Computed values

Task: estimate the one-shot HSE06 on r²SCAN+rVV10 orbitals and geometries result for an M-phase (P21/c) ZrO2 (001) film with 6 layers of metal ions and vacuum on both sides (p(2×1), clean surfaces, 1 substitutional Mg at Zr sites with 1 O vacancy per 54 Å² cell, dopants in the surface cation layer) (remark: the same calculation in r2SCAN+rVV10 missed its lab check; the doped film is only metastable with the dopants in the middle).
Answer: Mg segregation energy relative to the central layer of the film, negative for favorable segregation -1.370 eV per Mg